Calculated properties

Zn2CrAl3O8 in R-3m, No. 166, neutral aluminum-on-zinc antisite defect, 28-atom supercell
functional: SCAN+rVV10
remark: doubtful: the moment doesn't fit the electron count, so bands are partly filled on this k-mesh
total spin magnetic moment of the cell: 5.568 μB
largest local magnetic moment (spin contribution): 3.030 μB

Ta5Mo3 (110) surface in P4/mmm, No. 123, slab thickness = 11.4 Å
functional: HSE
E_vac − E_F: 4.76 eV

MgAg2SiSSe3 (010) surface in Cm, No. 8, slab thickness = 12.2 Å
functional: GGA-PBEsol
calculated bandgap energy: 1.46 eV

MnCu4In (10-10) surface in P63mc, No. 186, slab thickness = 4.2 Å
functional: GGA-PBEsol
calculated bandgap energy: 0.00 eV

Pt3AgAu in Cm
functional: r²SCAN
remark: doubtful: it includes the strain energy of another functional's geometry
ΔE_f: -0.01 eV atom⁻¹

CuMoO4-III (100) surface, slab thickness = 13.9 Å
functional: GGA-PBEsol
remark: not the ground state
calculated bandgap energy: 0.00 eV

InAlPAs in I212121, No. 24, neutral phosphorus vacancy defect, 32-atom supercell
functional: GGA-PBEsol
remark: doubtful
calculated widest gap in the density of states around E_F: 0.382 eV

LiMnF4 (010) surface in P21/c, No. 14, slab thickness = 11.6 Å
functional: HISS
largest local magnetic moment (spin contribution): 3.467 μB

RhZn15 in P312
functional: HSEsol
DOS within ~0.4 eV of E_F: 0.196 states/eV per atom

Sr4Zn3Ga in Pmm2, No. 25, neutral zinc vacancy defect (site 3 of 3), 32-atom supercell
functional: GGA-PBEsol
DOS within ~0.4 eV of E_F: 0.844 states/eV per atom

Co7Ga in Fm-3m, Pb substituting for Ga, 1 in 4
functional: GGA-PBEsol
energy of substitution: 2.65 eV

wolframite-type GaNbO4 (010) surface, slab thickness = 11.1 Å
functional: GW (G₀W₀@PBEsol)
calculated minimum direct band gap: 4.727 eV

Ti3Ta2NbRu6 in I4/mmm, No. 139
functional: r2SCAN+SOC
DOS within ~0.4 eV of E_F: 1.030 states/eV per atom

cubic Ti2C
functional: AM05
DOS within ~0.4 eV of E_F: 0.511 states/eV per atom

Fe3Co4Pt2Ni in P4mm, neutral Pt-on-Fe antisite (site 2 of 3), 40-atom cell, from the pure elements
functional: GGA-PBEsol
defect formation energy: 0.13 eV

Hf4RhCu (110) surface in P4/mmm, No. 123, slab thickness = 9.0 Å
functional: GGA-PBEsol
DOS within ~0.2 eV of E_F: 0.812 states/eV per atom